Simulation summary

FeMoCo16 [C2/m] by HISS (remark: doubtful: the cells may be in different spin or electronic states, so their differences needn't come from the stated change) → N(E) within ~0.4 eV of E$_{F}$ 0.217 states/eV per atom, spin polarisation in the vicinity of the Fermi level 21.86 %, maximum local spin moment 3.263 Bohr magnetons
GaFe$_{5}$ [C2/m] by PBEsol → heat of formation -0.09 eV atom⁻¹
TaCr2 [Fd-3m], Au substituting for Ta, 1 in 8 by r2SCAN+rVV10 → N(E) within ~0.4 eV of E$_{F}$ 0.831 states/eV per atom
(100)-oriented PdTa$_{3}$ surface [Cmmm], 3.4 Å thin film by HSE12s → N(E) within ~0.2 eV of E$_{F}$ 0.828 states/eV per atom
Mg6ZnGa [I4/mmm], Tl substituting for Ga, 1 in 5 by r2SCAN-L (remark: doubtful: it includes the strain energy of another functional's geometry) → energy of substitution 0.60 eV
Ti$_{3}$CaBa$_{2}$F$_{18}$ [Immm] by BEEF-vdW (remark: doubtful: it includes the strain energy of another functional's geometry) → ΔH$_{mix}$ relative to BaTiF$_{6}$ (Fm-3m) and CaTiF$_{6}$ (Fm-3m) 11.94 meV/atom
AlGa$_{5}$InSb$_{7}$ [Cm], neutral Ga vacancy defect (site 3 of 5), cell size N$_{atoms}$ = 42 by PBEsol (remark: doubtful: the moment doesn't fit the electron count, so bands are partly filled on this k-mesh) → calculated HOMO-LUMO energy gap ΔE$_{HL}$ 0.000 eV
(111)-oriented Ga$_{6}$FeY$_{2}$ surface [Fm-3m], 19.8 Å thin film by PBEsol → magnetization M 0.20 μ_B/atom